1. MgCd3STe3 (R3m), (11-20) surface, 11.2 Å film: DFT (r2SCAN) surface energy 0.28 J/m²